Computed values

- TaHf4C4N (#12): r²SCAN modulus of rigidity 212 GPa, modulus of elasticity 504 GPa
- Ba5Ge5N2 (#44): r2SCAN+rVV10 modulus of rigidity 23 GPa, modulus of elasticity 58 GPa
- filled skutterudite Fe4YP12: r²SCAN modulus of rigidity 127 GPa, modulus of elasticity 303 GPa
- Y7As3Se6 (#148): r²SCAN modulus of rigidity 37 GPa, modulus of elasticity 90 GPa
- silver vanadium oxide (Ag11V12O36) (#5): r2SCAN+U modulus of rigidity 9 GPa, modulus of elasticity 26 GPa
- barium strontium tin sulfide (BaSrSn2S4) (#7): r2SCAN+rVV10 modulus of rigidity 18 GPa, modulus of elasticity 45 GPa
- Ba2Nb4O7 (I4/mmm): r²SCAN modulus of rigidity 86 GPa, modulus of elasticity 220 GPa
- KMo4Se2S6 (P-1): r²SCAN modulus of rigidity 21 GPa, modulus of elasticity 53 GPa